DFT results

- Ag2H2F5 (Immm): PBEsol V/N 13.0 Å3/atom
- Pt4PdCu4 (I4/mmm), neutral H interstitial, 27-atom cell: HSE06 DOS within ~0.4 eV of EF 0.420 states/eV per atom